When CaPdF$_{4}$ in I4/mcm, no. 140 is calculated with HSE06, the calculated gap between the highest occupied and lowest unoccupied levels is 3.394 eV.